Calculated properties

Formula, Symmetry, Theory, Magnetic moment [μB/atom]
YCa2NaO4, I-42m, r2SCAN, 0.0